Compound  Symmetry  Case  Theory  Remark  Result
GaAl7N8  Cm  Hf incorporated on the Al sublattice, an ordered alloy, on the 4b site with 4 N neighbours at a mean 1.89 Å  r2SCAN  -  shortest Hf–N separation, defect charge 0 2.03 Å; displacement of Hf from the lattice site in charge state 0 0.17 Å
decomposition CH2NH* → CHNH* + H* over MnP-structured RhSi (011), Si termination, axes b < a < c  -  -  RPBE//rev-vdW-DF2  -  barrier height from the adsorbed reactant to the transition state 0.76 eV; apparent activation barrier, referenced to the gas-phase reactant -0.04 eV
reaction Ir(CH2CHCHCH2)(Cp)* → Ir(cyclo[CCHCHCHCH])(CH2CHCHCH2)* + H* on Ir(111)  -  -  r²SCAN+rVV10//rev-vdW-DF2  this method puts whole depositions too far uphill  energy change of the surface reaction, each species adsorbed on its own -3.57 eV
vdW heterobilayer (top layer PtS2, bottom layer GaS, parallel orientation, AbbA CaB stacking)  -  sites lettered from the bottom, anions in capitals, strained to a common lattice  optB86b-vdW  not checked against measurements  VBM relative to the vacuum level above -6.171 eV; conduction band minimum relative to the top vacuum level -4.748 eV
α-cristobalite SiO2(101) with 4.9 OCH3 per nm²  -  band of the O-C stretch of CH3 bonded to O (mixed with the Si-O stretch of O bonded to C and Si; skeletal bend at Si bonded to four O; 8 modes per cell), 1.6 nm² cell  rev-vdW-DF2  such values missed their lab check in r2SCAN+rVV10  harmonic vibrational frequency (intensity-weighted average) 1102 cm^-1
the gas-phase dissociative ionization e⁻ + HfCl3(NEt2) → HfCl2(NEt2)⁺ (rearranged) + Cl + 2 e⁻  -  -  ωB97M-V//ωB97X-D3(BJ)  not checked against measurements  0 K thermochemical threshold energy 11.64 eV
monoclinic HfO2  -  Zr incorporated on the Hf sublattice, charge -1, spin 1/2, about C1 symmetry, nucleus: Hf with 7 O at 2.07 to 2.25 Å, 3.32 Å from the atom with the most spin  r²SCAN on HSE06 geometries  hardly checked against measurements for such a metal; the orbital term is left out, and may be large; the isotropic part lacks core polarization  isotropic component of the ¹⁷⁷Hf hyperfine tensor -17.4 MHz; axial hyperfine constant b of hafnium-177 with A∥ = a + 2b 2.70 MHz
zb-Ga0.75Sc0.25N:Gd with Gd on 16.7% of cation sites  -  stress-free, one quasi-random Ga28Sc12Gd8N48 cell  LDA  not checked against measurements  a-axis length 4.670 Å
Mo_5 cluster on a 1T-SnS2 monolayer  -  lowest form found, unreacted with the surface  r²SCAN+rVV10  this method missed its lab check; a much lower form may have been missed; a larger cell may hold a lower, longer shape; rests on an intact structure that is metastable against reacting with the surface  island binding energy per atom with respect to well-separated adatoms (> 0 if bound) 0.02 eV; E_(N−1) + E1 − EN (adsorbed clusters and isolated adatom) -0.49 eV; E/atom above the bulk metal 2.19 eV; energy released per atom on forming the adsorbed cluster from free gas-phase atoms (positive if exothermic) 3.80 eV; E_frag (3 + 2 atoms, fragments adsorbed) 2.11 eV
homogeneous gas-phase silylation step AlCl3 + SiH4 → Al(SiH3)Cl2 + HCl  -  -  ωB97X-D3(BJ)  -  Δ‡S at 298 K and 1 bar (singlet PES, referenced to separated reactants) -122.1 J/(mol K); ZPE(TS) − ΣZPE(isolated reactants) for the singlet path -4.3 kJ mol⁻¹
Ir on Ta's site in amorphous TaC  -  mean over sites  r2SCAN  a learned potential made the glass  Bader charge of Ir -0.21 e; QTAIM atomic volume of Ir 18.1 Å3; Ir magnetic moment 0.0 μB; minimum interatomic distance to Ir 2.10 Å
cubic Y2O3  Ia-3  B incorporated on the O sublattice  HSE06  an unsure finite-size correction; the host's gap may be too narrow  trap level Et − Ev (5+/4+) 2.51 eV; trap depth Ec − Et (5+/4+) 3.14 eV
gaseous MoH2Cl3  -  name: trichlorodihydridomolybdenum  ωB97M-V//ωB97X-D3(BJ)  spin-contaminated  negative-ion energy change on relaxing from the neutral's geometry -0.65 eV
amorphous In-Ga oxide (In:Ga = 3:1)  -  In atom (neighbours O at 2.05, 2.10, 2.11, 2.11 and 2.18 Å; nearest metal In at 3.20 Å; 2.25 Å from the defect) at an O vacancy (charge +2; the missing O was bonded to 1 In and 2 Ga; nearest metals Ga at 2.0 Å, Ga at 2.1 Å, In at 2.2 Å, Ga at 3.2 Å and In at 3.2 Å)  HSE06 ΔSCF on r²SCAN geometries  not checked against measurements; a learned potential made the glass; without the cell's charged background, about 0.2 eV higher per unit of positive charge  ΔEB(In 3d) with respect to the pristine-film In average -0.16 eV
amorphous InGaZnO4 surface with an OH density of 6.9 nm⁻²  -  reaction O-H* + SiMe3(NMe2) → O-SiMe3* + HNMe2 (SiMe3(NMe2) = (dimethylamino)trimethylsilane), 1.16 nm² cell, gas at 10 Pa  transition-state theory on rev-vdW-DF2//r²SCAN+rVV10  this method missed its lab check on sticking probabilities; one patch of a glass that a learned potential made; the slab has a lower form  log10(r_net / s⁻¹) per site at 150 °C, competing reactions neglected -0.8; log10(r_net / s⁻¹) per site at 250 °C, competing reactions neglected -1.2; log10(r_net / s⁻¹) per site at 350 °C, competing reactions neglected -1.4; log10(r_net / s⁻¹) per site at 450 °C, competing reactions neglected -1.5
amorphous SiO2 network averaging 1/6 OH group per Si atom (model stoichiometry Si36O75H6)  -  reaction Si-O + HF → Si-F + H-O of one molecule with one Si-O bond, at one 1.62 Å bond picked as typical, with the attacked Si bonded to 4 O, and the leaving O to 2 Si at an angle of 142° to the bond  r²SCAN on r²SCAN+rVV10 geometries  not checked against measurements; the glass is a bond-switching model  ΔE(free molecule + empty glass → pre-reaction complex) -0.48 eV
clean TiN(100)  -  MoO2Cl2 adsorbed on a full inhibitor layer of bis(dimethylamino)dimethylsilane (bound by SiMe2(NMe2)2 → SiC4H12N* + C2H6N*; 1.1 per nm²), less one molecule per cell,, 1.78 nm² cell  rev-vdW-DF2//r²SCAN+rVV10  not checked against measurements; its electronic state is in doubt  adsorption energy for molecular (undissociated) adsorption, negative if favourable -4.42 eV
a free-standing (001) film of 6 cation layers cut from monoclinic (P21/c) Hf0.5Zr0.5O2  -  Hf and Zr in alternate planes, with 1 × (O replaced by 2 Cl) on each face per 27 Å² cell  r²SCAN+rVV10  not checked against measurements; the k-mesh can miss a band edge  bulk-based electron affinity of the surface with the higher vacuum level 4.28 eV; depth of the bulk conduction band minimum below vacuum on the lower-vacuum-level side 3.87 eV
Si  Fd-3m  in hydrostatic tension  RPBE  -  negative pressure −P at an average linear strain of 12% 13.1 GPa; negative pressure −P at an average linear strain of 14% 13.3 GPa; negative pressure −P at an average linear strain of 16% 13.2 GPa; negative pressure −P at an average linear strain of 18% 12.9 GPa
Y/Mo co-substituted Pca2₁ ZrO2 (Y on 12.5% of cation sites, Mo on 6.25% of cation sites)  -  stress-free, one quasi-random Zr26Y4Mo2O64 cell, uniform polarization reversal through the tetragonal structure  r2SCAN  not checked against measurements; probably an upper bound  ferroelectric switching barrier 12.3 meV per formula unit
breaking of the Ga-Sb bond in a cluster model of GaSb, Ga(OH)2(H2O)-SbH2, on reaction with HBr in the aqueous phase  -  3 further explicit waters, etchant at 1 mol/L, its parts already together, direct path with no adduct  r²SCAN-D4/SMD//B3LYP-D4  this method missed its lab check; includes the metal's uptake of water; the metal may hold too few waters  ΔG of the reactant complex vs. separated reactants (25 °C) -31.9 kJ mol⁻¹; ΔG(TS1) vs. separated reactants (H transfer, 25 °C) 43.6 kJ mol⁻¹; Gibbs free energy of the intermediate (bond intact, no new ligand other than water on the metal) relative to the separated reactants at 25 °C 31.0 kJ mol⁻¹; Gibbs energy of the second transition state relative to the separated reactants (Ga-Br forms and Ga-Sb breaks, 25 °C) 39.3 kJ/mol; free energy of the product complex with respect to the isolated reactants at 25 °C -21.6 kJ mol⁻¹
aqueous-phase conversion of [GeF2(OH)3]⁻ to [GeF3(OH)2]⁻ by HF with release of H2O  -  -  ωB97M-V/SMD//B3LYP-D4 with 12 explicit outer waters plus a DLPNO-CCSD(T) correction found without them  not checked against measurements, and ωB97M-V/SMD's mean absolute error on binding constants is 1.8 log units  decimal logarithm of the equilibrium constant K at 25 °C 2.3
Ge(110) covered with hydrogen except at the reacting site  -  band of the Ge-H stretch of GeH bonded to three Ge (one mode per cell) at the reacting site before the step SiH4(g) → SiH3* + H* (at two bonded surface atoms (bare Ge and bare Ge)), 1.4 nm² cell  PBEsol  -  harmonic vibrational frequency 1958 cm^-1
clean InP(110) with adsorbed SiF4  -  coverage 0.68 per nm², intact  r²SCAN+rVV10  -  deformation energy of the surface 0.01 eV; adsorbate distortion energy 0.02 eV; interaction energy between the distorted adsorbate and distorted surface -0.50 eV; dispersion component of the adsorption energy from the nonlocal correlation functional -0.20 eV; zero-point energy change upon adsorption (ΔZPE) 0.01 eV; highest harmonic vibrational frequency of the adsorbate 1031 cm^-1